DFT results

β-Si3N4(0001) with 6.0 NH2 and 6.0 NH per nm², band of the rock of NH2 bonded to Si (the 2nd highest in wavenumber of 3 such; one mode per cell) at the reacting site after the step N-H* + Hf(NEtMe)4 → N-Hf(NEtMe)3* + HNEtMe, 1.5 nm² cell | r²SCAN+rVV10 (remark: such values missed their lab check in r2SCAN+rVV10; the product may have lower forms) | harmonic wavenumber with D in place of H 734 cm-1